Computed values

| Compound | Space group | Case | Method | Result | lab value |
|---|---|---|---|---|---|
| hexagonal CrB2 (chromium diboride) | P63/mmc, No. 194 | - | r2SCAN meta-GGA | ρ 5.26 g/cc; energy relative to competing phases 11 meV atom⁻¹; atomization energy per atom 5.63 eV atom⁻¹; electronic DOS g(E_F) 0.31 per eV per atom | CrB2 (P6/mmm): density = 5.22 g/cm³ (pycnometry) |
| HfNb4N | I4/mmm | - | r2SCAN meta-GGA | ρ 9.57 g/cc; energy relative to competing phases 60 meV atom⁻¹; atomization energy per atom 6.73 eV atom⁻¹; electronic DOS g(E_F) 0.80 per eV per atom | - |
| trigonal Bi6PoTe2 | P-3m1, No. 164 | - | r2SCAN+D4 | ρ 8.87 g/cc; energy relative to competing phases 16 meV atom⁻¹; electronic DOS g(E_F) 0.046 per eV per atom | - |
| tetragonal Li2CN2 (lithium cyanamide) | I4/mmm, No. 139 | - | r2SCAN meta-GGA | ρ 1.53 g/cc; energy relative to competing phases -367 meV atom⁻¹; atomization energy per atom 4.83 eV atom⁻¹ | density = 1.51 g/cm³ (tetragonal) |
| tetragonal RuGa2Al | P42nm, No. 102 | - | r2SCAN meta-GGA | ρ 6.36 g/cc; atomization energy per atom 4.34 eV atom⁻¹ | - |
| monoclinic AlVO2(OH)2 | C2/m, No. 12 | - | r2SCAN+rVV10 | ρ 3.53 g/cc; energy relative to competing phases 31 meV atom⁻¹; atomization energy per atom 5.40 eV atom⁻¹ | - |
| inverse spinel nickel aluminate | Imma, No. 74 | - | r2SCAN+U+rVV10 | ρ 4.53 g/cc; energy relative to competing phases 20 meV atom⁻¹ | NiAl2O4 (Fd-3m): density = 4.45 g/cm³ (293 K) |
| rhombohedral ZnSiF6 (zinc hexafluorosilicate) | R-3, No. 148 | - | r2SCAN meta-GGA | ρ 3.90 g/cc; energy relative to competing phases -31 meV atom⁻¹; atomization energy per atom 4.54 eV atom⁻¹ | - |
| GeW18O38 | P3 | - | r2SCAN+U | ρ 10.64 g/cc | - |
| orthorhombic Sr3Ti3O8 | Pmma, No. 51 | - | r2SCAN meta-GGA | ρ 4.96 g/cc; energy relative to competing phases 15 meV atom⁻¹; atomization energy per atom 6.31 eV atom⁻¹; electronic DOS g(E_F) 0.23 per eV per atom | - |
| AgCdZnAlTe4 | I-4 | - | r2SCAN meta-GGA | ρ 5.48 g/cc; energy relative to competing phases 2 meV atom⁻¹; atomization energy per atom 2.76 eV atom⁻¹ | - |
| ZrNb3O6 | P6322 | - | r2SCAN meta-GGA | ρ 6.43 g/cc; energy relative to competing phases 139 meV atom⁻¹; atomization energy per atom 6.92 eV atom⁻¹; electronic DOS g(E_F) 0.36 per eV per atom | - |
| tetragonal CdAl4P4S | I-4, No. 82 | - | r2SCAN meta-GGA | ρ 2.94 g/cc; energy relative to competing phases 58 meV atom⁻¹; atomization energy per atom 3.90 eV atom⁻¹ | - |
| cubic LuPtSn | F-43m, No. 216 | - | DFT-LDA | ρ 12.25 g/cc; energy relative to competing phases 52 meV atom⁻¹; electronic DOS g(E_F) 0.90 per eV per atom | - |
| monoclinic ZnGa2SnN4 | Pc, No. 7 | - | r2SCAN meta-GGA | ρ 6.37 g/cc; energy relative to competing phases 5 meV atom⁻¹; atomization energy per atom 4.06 eV atom⁻¹ | - |
| orthorhombic Y3Te2Se2 | Cmmm, No. 65 | - | r2SCAN+rVV10 | ρ 5.40 g/cc; energy relative to competing phases 15 meV atom⁻¹; atomization energy per atom 5.26 eV atom⁻¹; electronic DOS g(E_F) 0.29 per eV per atom | - |
| rhombohedral CaLa2Y | R-3m, No. 166 | - | r2SCAN meta-GGA | ρ 4.45 g/cc; atomization energy per atom 3.48 eV atom⁻¹; electronic DOS g(E_F) 1.034 per eV per atom | - |
| trigonal MgCd2Sb2 | P-3m1, No. 164 | - | r2SCAN+rVV10 | ρ 6.22 g/cc; energy relative to competing phases 21 meV atom⁻¹; atomization energy per atom 2.20 eV atom⁻¹; electronic DOS g(E_F) 0.14 per eV per atom | - |
| Cs2Cl | P4/mmm | - | vdW-DF3-opt2 | ρ 2.79 g/cc; energy relative to competing phases 41 meV atom⁻¹; electronic DOS g(E_F) 0.42 per eV per atom | - |
| Ba8PtHf7O24 | P-3m1 | - | r2SCAN meta-GGA | ρ 8.19 g/cc; energy relative to competing phases 25 meV atom⁻¹; atomization energy per atom 6.76 eV atom⁻¹ | - |
| trigonal HfTi2C3 | P-3m1, No. 164 | - | r2SCAN meta-GGA | ρ 7.85 g/cc; energy relative to competing phases 43 meV atom⁻¹; atomization energy per atom 7.40 eV atom⁻¹; electronic DOS g(E_F) 0.13 per eV per atom | - |
| monoclinic VMnFe5Co | C2/m, No. 12 | - | r2SCAN meta-GGA | ρ 7.75 g/cc; energy relative to competing phases 56 meV atom⁻¹; atomization energy per atom 4.58 eV atom⁻¹; electronic DOS g(E_F) 0.45 per eV per atom | - |
| hexagonal MgAl5 | P63/mmc, No. 194 | - | r2SCAN meta-GGA | ρ 2.61 g/cc; energy relative to competing phases 39 meV atom⁻¹; atomization energy per atom 3.25 eV atom⁻¹; electronic DOS g(E_F) 0.34 per eV per atom | - |
| FeSi2 | P4/mmm | - | r2SCAN meta-GGA | ρ 5.07 g/cc; energy relative to competing phases 71 meV atom⁻¹; atomization energy per atom 4.88 eV atom⁻¹; electronic DOS g(E_F) 0.30 per eV per atom | density = 4.74 g/cm³ (tetragonal, 298 K) |
| hexagonal AgNbS2 | P63/mmc, No. 194 | - | r2SCAN+rVV10 | ρ 5.83 g/cc; energy relative to competing phases -13 meV atom⁻¹; atomization energy per atom 4.95 eV atom⁻¹ | - |
| cubic Tb4PtGa12 | Im-3m, No. 229 | - | r2SCAN meta-GGA | ρ 8.80 g/cc; energy relative to competing phases -7 meV atom⁻¹; electronic DOS g(E_F) 0.19 per eV per atom | - |
| tetragonal UFeC2 | P4/nmm, No. 129 | no spin | r2SCAN meta-GGA | ρ 12.14 g/cc; atomization energy per atom 6.41 eV atom⁻¹; electronic DOS g(E_F) 0.556 per eV per atom | UFeC2 (tetragonal, P4/nmm): density = 11.52 g/cm³ (X-ray) |
| Sc2InSe4 | Cmcm | - | r2SCAN meta-GGA | ρ 5.19 g/cc; energy relative to competing phases 110 meV atom⁻¹; atomization energy per atom 4.43 eV atom⁻¹; electronic DOS g(E_F) 0.29 per eV per atom | - |
| Mg2Zr3H10 | R-3m | - | DFT (PBEsol) | ρ 4.16 g/cc; energy relative to competing phases 22 meV atom⁻¹; electronic DOS g(E_F) 0.13 per eV per atom | - |
| tetragonal Mn3AsN | P-4m2, No. 115 | - | r2SCAN meta-GGA | ρ 6.09 g/cc; energy relative to competing phases 58 meV atom⁻¹; atomization energy per atom 3.92 eV atom⁻¹; electronic DOS g(E_F) 0.13 per eV per atom | - |
| hexagonal CrRu5B12 | P-62m, No. 189 | - | r2SCAN meta-GGA | ρ 7.30 g/cc; energy relative to competing phases 1 meV atom⁻¹; atomization energy per atom 6.39 eV atom⁻¹; electronic DOS g(E_F) 0.21 per eV per atom | - |
| cubic Ti8N7 | P4332, No. 212 | - | r2SCAN meta-GGA | ρ 5.27 g/cc; energy relative to competing phases 4 meV atom⁻¹; atomization energy per atom 6.60 eV atom⁻¹; electronic DOS g(E_F) 0.44 per eV per atom | - |